Hf2Rh [Fd-3m], Sc substituting for Hf (6-fold site), 1 in 16 by r2SCAN+SOC -> D(E) averaged from about 0.4 eV below to about 0.4 eV above E_F 0.831 states/eV per atom
platinum trifluoride (PtF₃) [P321] by optB86b-vdW -> D(E) averaged from about 0.4 eV below to about 0.4 eV above E_F 0.418 states/eV per atom
YCuSi (yttrium copper silicide) [P4/nmm], lead-for-silicon substitution, 1-in-8 replacement by r2SCAN+rVV10+SOC -> D(E) averaged from about 0.4 eV below to about 0.4 eV above E_F 0.336 states/eV per atom
Pt2Ge [P31m], Cu substituting for Ge (site 1 of 2), 1 in 9 by HSE -> D(E) averaged from about 0.4 eV below to about 0.4 eV above E_F 0.276 states/eV per atom
Sc₈Ge₃BiTe₄ [R3̄m], neutral antisite germanium on the tellurium sublattice (site 2 of 2), 32-atom simulation cell by GGA-PBEsol -> D(E) averaged from about 0.4 eV below to about 0.4 eV above E_F 0.275 states/eV per atom
Fe₅Co₂Ni intermetallic [I4/mmm], neutral cobalt vacancy, 32-atom simulation cell by GGA-PBEsol -> D(E) averaged from about 0.4 eV below to about 0.4 eV above E_F 0.892 states/eV per atom, degree of spin polarisation around E_F -52.47 %, M_tot per cell 67.69 μ_B, highest spin magnetic moment among all atomic sites 2.763 μ_B
Hf₂TiV₂Se₁₀ (hafnium titanium vanadium selenide) [P3̄m1] by rVV10 -> D(E) averaged from about 0.4 eV below to about 0.4 eV above E_F 0.491 states/eV per atom, degree of spin polarisation around E_F 55.94 %, highest spin magnetic moment among all atomic sites 1.291 μ_B
BaCaCoN₂ (barium calcium cobalt nitride) [C2/m], sulfur-for-nitrogen substitution (5-fold site), 12.5% S doping by LDA -> D(E) averaged from about 0.4 eV below to about 0.4 eV above E_F 0.614 states/eV per atom, degree of spin polarisation around E_F -23.40 %, M_tot per cell 3.257 μ_B, highest spin magnetic moment among all atomic sites 0.707 μ_B
ordered Nb₂In₀.₅Ga₀.₅C [P6̄m2] by TM -> D(E) averaged from about 0.4 eV below to about 0.4 eV above E_F 0.415 states/eV per atom
ZrTaCo₄ intermetallic [F4̄3m], titanium-for-zirconium substitution, 1-in-4 replacement by GGA-PBEsol -> D(E) averaged from about 0.4 eV below to about 0.4 eV above E_F 1.345 states/eV per atom, degree of spin polarisation around E_F -14.00 %, M_tot per cell 5.796 μ_B, highest spin magnetic moment among all atomic sites 0.452 μ_B
Ba₃Ru₂NiO₉ (barium ruthenium nickel oxide) [P3̄m1], neutral barium vacancy (site 2 of 2), 30-atom simulation cell by GGA-PBEsol (remark: not the ground state; doubtful: the moment doesn't fit the electron count, so bands are partly filled on this k-mesh) -> D(E) averaged from about 0.4 eV below to about 0.4 eV above E_F 0.559 states/eV per atom, degree of spin polarisation around E_F -13.97 %, M_tot per cell 5.551 μ_B, highest spin magnetic moment among all atomic sites 1.596 μ_B
Ge₃SiC [C2/m], phosphorus-for-carbon substitution, 1-in-6 replacement by GFN1-xTB (tight binding) -> D(E) averaged from about 0.4 eV below to about 0.4 eV above E_F 0.148 states/eV per atom